DFT results

| Crystal | Case | Functional | Remark | Segregation energy E$_{seg}$ (zero: solute substituting in bulk CoSi$_{2}$, negative: bound) [eV] |
|---|---|---|---|---|
| B substituting for Si at the Σ5 (310)[001] symmetric tilt grain boundary in fluorite CoSi2 | substituting for Si 2.5 Å from the boundary plane, one solute atom per 0.89 nm² | r²SCAN | not checked against measurements | -0.77 |